## Co1 Ir2 Ru3 in P-3m1, uniaxial ε_[0001] = +1.5%, ε⊥ = 0
PET-OMat-S (machine-learned potential) results
energy relative to the unstrained cell: 5.166 meV/atom
uniaxial stress, positive in tension: 7.898 GPa

## Ag1 Co2 Cu2 in R-3m, +2.4% biaxial (0001) strain at constant perpendicular cell length
EAM (force field) results
energy relative to the unstrained cell: 12.69 meV/atom
mean in-plane stress, positive in tension: 6.228 GPa

## Ge1 N4 Si2 in Pm, biaxially strained by +2% in the (001) plane
DFT-PBE results
remark: doubtful
energy relative to the unstrained cell: 10.46 meV/atom

## alpha-ytterbium dihydride, uniaxial ε_[100] = +2%, ε⊥ = 0
MACE-MPA-0 (machine-learned potential) results
energy relative to the unstrained cell: 1.329 meV/atom
uniaxial stress, positive in tension: 1.814 GPa

## lithium metatitanate (Li2TiO3) in C2/c, biaxially strained by -0.8% in the (001) plane
DFT-PBE results
energy relative to the unstrained cell: 1.131 meV/atom
mean in-plane stress, positive in tension: -2.132 GPa

## columbite-type calcium metaniobate, +1.5% biaxial (001) strain at constant perpendicular cell length
DFT (LDA) results
energy relative to the unstrained cell: 3.133 meV/atom
mean in-plane stress, positive in tension: 3.141 GPa

## zirconia (ZrO2) in P4_2/nmc, -4.5% biaxial (100) strain at constant perpendicular cell length
DFT-PBE results
energy relative to the unstrained cell: 62.23 meV/atom
mean in-plane stress, positive in tension: -21.13 GPa

## Nb1 O6 Pb2 Ti1 in P4/mmm, under +1.5% shear between [100] and [001]
DFT-PBEsol results
remark: doubtful: the k-mesh, or the interpolation on it, may be too coarse
energy relative to the unstrained cell: 0.418 meV/atom
shear stress: 0.786 GPa

## Hg4 Se5 Zn1 in R3m, biaxially strained by +1% in the (0001) plane
DFT-PBEsol results
energy relative to the unstrained cell: 1.384 meV/atom
mean in-plane stress, positive in tension: 0.837 GPa

## barium iron tantalate (Ba2FeTaO6) in P4/mmm, -3% biaxial (001) strain at constant perpendicular cell length
PET-OMat-S (machine-learned potential) results
remark: not the ground state
energy relative to the unstrained cell: 32.88 meV/atom
mean in-plane stress, positive in tension: -13.70 GPa

## Hf1 Si8 Ti7 in Pm, uniaxial strain ∥ [010]: +1%
MACE-MPA-0 (machine-learned potential) results
energy relative to the unstrained cell: 0.874 meV/atom
uniaxial stress, positive in tension: 1.872 GPa

## K2 Nb1 O6 Ta1 in Pmm2, under +3.6% shear between [001] and [100]
PET-OMAD-S (machine-learned potential) results
remark: doubtful: the cells may differ in a second way, such as a distortion that only some of them made, so their differences needn't come from the stated change
energy relative to the unstrained cell: 3.975 meV/atom
shear stress: 3.077 GPa

## wurtzite InN in P63mc, +2% biaxial strain in the (0001) plane
PBE0 results
remark: doubtful: it includes the strain energy of another functional's geometry
energy relative to the unstrained cell: 7.899 meV/atom

## Mn2ZrTiO6 in R3, +3.6% biaxial strain in the (0001) plane, other dimensions held
MACE-MPA-0 (machine-learned potential) results
remark: not the ground state
energy relative to the unstrained cell: 36.42 meV/atom
mean in-plane stress, positive in tension: 12.00 GPa

## HfSeTe in C2/m, -1.5% uniaxial strain along [010]
DFT-PBE results
remark: doubtful: it includes the strain energy of another functional's geometry
energy relative to the unstrained cell: 5.429 meV/atom

## As1 Ca2 Cd2 I2 Sb1 in Fmm2, under +2.4% shear between [001] and [100]
SevenNet-0 (machine-learned potential) results
energy relative to the unstrained cell: -1.733 meV/atom
shear stress: -0.034 GPa

## C4 Si3 Sn1 in P-43m, uniaxial ε_[111] = -3.6%, ε⊥ = 0
GFN1-xTB (tight binding) results
energy relative to the unstrained cell: 19.43 meV/atom
uniaxial stress, positive in tension: -15.19 GPa

## Fe2 Ni8 Pd1 Pt1 in Pm, uniaxial strain ∥ [001]: -3%
SevenNet-l3i5 (machine-learned potential) results
energy relative to the unstrained cell: 4.526 meV/atom
uniaxial stress, positive in tension: -4.016 GPa

## LaScIn6 in P4/mmm, +1.2% biaxial strain in the (001) plane
SevenNet-l3i5 (machine-learned potential) results
energy relative to the unstrained cell: 1.171 meV/atom
mean in-plane stress, positive in tension: 0.606 GPa

## La2O3 in P-3m1, +1.2% biaxial strain in the (10-10) plane
DFT (LDA) results
energy relative to the unstrained cell: 1.702 meV/atom
mean in-plane stress, positive in tension: 1.571 GPa

## Cu1 Se2 Zn1 in R3m, biaxially strained by +1% in the (0001) plane
PET-OMat-S (machine-learned potential) results
energy relative to the unstrained cell: 1.391 meV/atom
mean in-plane stress, positive in tension: 0.999 GPa

## boron nitride (BN) in Fmm2, biaxially strained by +3% in the (010) plane
GFN1-xTB (tight binding) results
energy relative to the unstrained cell: 51.17 meV/atom
mean in-plane stress, positive in tension: 27.54 GPa

## Ge1 Si7 in C2/m, +1.5% biaxial (010) strain at constant perpendicular cell length
MACE-MPA-0 (machine-learned potential) results
energy relative to the unstrained cell: 5.826 meV/atom
mean in-plane stress, positive in tension: 2.880 GPa

## Ge1 Si5 in C2/m, uniaxial strain ∥ [001]: -1%
GFN1-xTB (tight binding) results
energy relative to the unstrained cell: 1.050 meV/atom
uniaxial stress, positive in tension: -1.512 GPa